At the PET-OMat-S (machine-learned potential) level, NbCoP (P-62m) shows an incompressibility of 207 GPa.
At the PET-MAD-S 1.6 (machine-learned potential) level, Ir substituting for Pt (site 3 of 4) in Mg2RuPt9 (P4/mmm) (1 in 18) shows an energy of substitution of 0.68 eV.
According to AM05, a Hf substitutional on Y in Y<sub>2</sub>ScTe<sub>2</sub> (P4/mbm) (1 of 12 replaced) (remark: doubtful: it includes the strain energy of another functional's geometry) has an energy of substitution of 1.45 eV.
At the HSE level, the (110) facet of TiIrO<sub>4</sub> (I4<sub>1</sub>md) (thickness t = 4.6 Å) (remark: doubtful: it includes the strain energy of another functional's geometry) shows a surface energy σ of 1.47 J/m^2.
According to r2SCAN-L, Y<sub>2</sub>GeAs (Cmcm) has a mean density of states in a window of roughly ±0.2 eV centred on E<sub>F</sub> of 0.345 states/eV per atom.
According to HSEsol, LaAlPbGe (P3m1) has a cell volume per atom of 25.9 Å3/atom.
At the HSE level, a neutral N vacancy (next to 6 W) in NbW<sub>4</sub>CrN<sub>6</sub> (P-6m2) (cell size N<sub>atoms</sub> = 48) (remark: not the ground state; doubtful: the cells may differ in a second way, such as a distortion that only some of them made, so their differences needn't come from the stated change) shows a mean density of states in a window of roughly ±0.4 eV centred on E<sub>F</sub> of 0.283 states/eV per atom, a spin polarisation near the Fermi level of -1.76 %, a total magnetic moment per cell of 12.78 Bohr magnetons and a largest on-site spin moment of 2.952 Bohr magnetons.
At the GFN1-xTB (tight binding) level, CuAgZnBr<sub>4</sub> (P222) (remark: doubtful: it relaxed to a cell whose proportions differ from the given one's by over 8%) shows an incompressibility of 19 GPa.